{"compound": "hydroxylated α-cristobalite SiO2(101) (single silanols, 4.9 OH/nm²)", "system": "reaction O-GaMe2* + iPrOH → O-GaMe(OiPr)* + CH4 (co-reactant's ligand exchange; following O-H* + GaMe3 → O-GaMe2* + CH4; the grafted Ga is bonded to one O and one OH of the surface), 1.63 nm² cell", "method": "r2SCAN+rVV10", "remark": "this method missed its lab check on barriers", "activation energy from the adsorbed state [eV]": 1.16, "relative energy of the TS (separated reactants = 0) [eV]": 0.12, "E(TS) − E(adsorbed products) [eV]": 1.05}